DFT results

We ran PET-MAD-S 1.6 (machine-learned potential) on β-CoHO2(10-10) (4.9 Å film) and found that its surface energy per unit area is 2.70 J/m^2.
We ran r2SCAN+SOC on rock-salt yttrium monosulfide(0 0 1) (10.9 Å film) (remark: doubtful: it includes the strain energy of another functional's geometry) and found that its surface energy per unit area is 0.71 J/m^2.
When monoclinic AlCdCuS3(0 1 0) (Cm, monoclinic) (3.8 Å film) is calculated with HSE, the surface energy per unit area is 0.36 J/m^2.
We ran PET-OMAD-S (machine-learned potential) on tetragonal Ca2Pd3Sc(1 0 1) (P4/mmm, tetragonal) (9.6 Å film) and found that its surface energy per unit area is 1.19 J/m^2.
We ran GGA-PBEsol on CsCl-type LaTl(1 1 0) (Pm-3m, cubic) (11.1 Å film) and found that its surface energy per unit area is 0.80 J/m^2.
When tetragonal AlMg4Pt5(1 1 0) (P4/mmm, tetragonal) (8.3 Å film) is calculated with DFT-LDA (remark: doubtful: it includes the strain energy of another functional's geometry), the surface energy per unit area is 1.86 J/m^2.
When orthorhombic Ni3Sr2(1 1 0) (Cmce, orthorhombic) (4.5 Å film) is calculated with r2SCAN+rVV10, the surface energy per unit area is 0.82 J/m^2.
We ran GGA-PBEsol on the (110) surface of Fe4PdNi5 (Pmmm) (8.2 Å film) and found that its surface energy per unit area is 2.29 J/m^2.
When rhombohedral Li2Na2PbSb2(0001) (R-3m, rhombohedral) (8.4 Å film) is calculated with HISS+SOC (remark: doubtful: it includes the strain energy of another functional's geometry), the surface energy per unit area is 0.21 J/m^2.
When the (0 1 0) surface plane of monoclinic Li2TiO3 (lithium metatitanate) (C2/c, monoclinic) (12.8 Å film) is calculated with PET-OMat-S+D3(BJ) (machine-learned potential), the surface energy per unit area is 2.49 J/m^2.
When tetragonal ordered Ta0.625Nb0.375(1 1 0) (P4/mmm, tetragonal) (4.6 Å film) is calculated with GGA-PBEsol, the surface energy per unit area is 2.50 J/m^2.
When tetragonal CuSb2Sn(1 1 0) (I-42d, tetragonal) (10.9 Å film) is calculated with HSE (remark: doubtful: it includes the strain energy of another functional's geometry), the surface energy per unit area is 0.48 J/m^2.
When tetragonal IrNi4(1 0 0) (I4/m, tetragonal) (8.4 Å film) is calculated with PET-OMat-S (machine-learned potential), the surface energy per unit area is 2.61 J/m^2.
We ran DFT-LDA on hexagonal AlTaTi(10-10) (P63/mmc, hexagonal) (15.8 Å film) (remark: doubtful: it includes the strain energy of another functional's geometry) and found that its surface energy per unit area is 2.78 J/m^2.
When monoclinic S3Sc6Se2(0 1 0) (C2/m, monoclinic) (11.0 Å film) is calculated with r2SCAN+D3(BJ) (remark: doubtful: it includes the strain energy of another functional's geometry), the surface energy per unit area is 1.28 J/m^2.
When trigonal ordered K0.5Na0.5CdSb(11-20) (P-3m1, trigonal) (7.2 Å film) is calculated with PET-OMAD-S (machine-learned potential), the surface energy per unit area is 0.38 J/m^2.
When orthorhombic InSn(0 0 1) (Pmmn, orthorhombic) (13.4 Å film) is calculated with SevenNet-0 (machine-learned potential), the surface energy per unit area is 0.24 J/m^2.
We ran GGA-PBEsol on orthorhombic CSi6Sn3(0 1 0) (Imm2, orthorhombic) (3.9 Å film) and found that its surface energy per unit area is 0.81 J/m^2.
When tetragonal AlAsZr4(1 0 1) (P4/mcc, tetragonal) (6.3 Å film) is calculated with PET-OMAD-S (machine-learned potential), the surface energy per unit area is 1.72 J/m^2.
We ran GGA-PBEsol on orthorhombic Ag2S2SnTe(1 0 0) (Cmc21, orthorhombic) (18.4 Å film) and found that its surface energy per unit area is 0.19 J/m^2.
We ran GGA-PBEsol on tetragonal IrRhTi4(1 0 1) (P4/mmm, tetragonal) (5.8 Å film) and found that its surface energy per unit area is 2.57 J/m^2.
We ran HSE on the (11-20) surface of CsKCd2Sb2 (P-3m1) (9.6 Å film) and found that its surface energy per unit area is 0.35 J/m^2.
We ran DFT-LDA on cubic CuSeTe(0 0 1) (P213, cubic) (6.3 Å film) (remark: doubtful: it includes the strain energy of another functional's geometry) and found that its surface energy per unit area is 0.35 J/m^2.
When rhombohedral Co5Te6(10-11) (R-3, rhombohedral) (10.8 Å film) is calculated with MACE-MPA-0 (machine-learned potential), the surface energy per unit area is 0.51 J/m^2.